Q: What does PBEsol ΔSCF on r2SCAN+rVV10 geometries give for a C atom (in a molecule with no bond to the surface; bonded to 3 H and C) of intact adsorbed MeCHO on amorphous SiO2 with 4.1 OH per nm² (coverage 0.69 per nm²) (remark: not checked against measurements; one small patch, and a learned potential made the glass; the surface is metastable, as it has a lower form; at best metastable, as a reacted form is lower)?
A: The core-level C 1s binding-energy shift (relative to C bonded to 3 H and C in gaseous MeCHO) is -0.22 eV.

Q: What does PBEsol ΔSCF on r2SCAN+rVV10 geometries give for a C atom (bonded to 4 C) of intact adsorbed tBuCOOH on Ru(0001)-(2×2) with 0.25 ML of O in hcp sites (adsorbed at a surface density of 0.99 × 10¹⁴ per cm²) (remark: not checked against measurements; the hole is probably overscreened in this small cell)?
A: The core-level C 1s binding-energy shift (relative to C bonded to 4 C in gaseous tBuCOOH, after adding the adsorbate-free surface's work function) is -0.48 eV.